Simulation summary

| compound | symmetry | case | theory | remark | result | lab value |
|---|---|---|---|---|---|---|
| Al$_2$O$_7$Rb$_2$Sb$_2$ | P$\bar{3}$m1, trigonal | - | SevenNet-0 (machine-learned potential) | - | average volume per atom 18.9 Å3/atom | - |
| CSi | R3m, rhombohedral | neutral Li$_{i}$, +2% biaxial (111) strain, 54-atom supercell, C-rich conditions | MACE-MPA-0+D3(BJ) (machine-learned potential) | - | formation energy 0.92 eV | - |
| MgTa2O6 | P42/mnm | (001) surface, 9.2 Å film | DFT (LDA) | - | ionisation energy 7.69 eV | - |
| ZrNb3C4 | R-3m | P substituting for C (next to 3 Nb and 3 Zr), 25% P | DFT-r2SCAN | - | a-axis length 3.257 angstrom; cell length c 33.64 angstrom; average distance from the dopant site to its 6 nearest neighbors 2.619 angstrom; ΔV$_{atom}$/V$_{atom}$ 10.52 % | - |
| BaMg14Ga | Amm2 | Li substituting for Mg (site 1 of 7), 1 in 28 | DFT-PBEsol | doubtful: it includes the strain energy of another functional's geometry | substitution energy E$_{sub}$ -0.13 eV | - |
| B1 ClLi | - | - | PBE+D3(BJ) | - | formation energy per atom -1.97 eV/atom | formation enthalpy -408 kJ/mol, or -2.11 eV/atom (298 K) |
| Ge$_4$NiRu | R$\bar{3}$m, rhombohedral | neutral Va$_{Ni}$, 24 atoms per supercell | DFT-r2SCAN | - | density of states N(E) averaged over approximately E$_F$ ± 0.4 eV 0.402 states/eV per atom | - |
| ordered PtGe$_{0.5}$Si$_{0.5}$ | - | (100) film, ca. 7 Å thick, in the ordered crystal's own setting, outermost Ge sites occupied by Sn | DFT-PBEsol | - | WF 4.74 eV | - |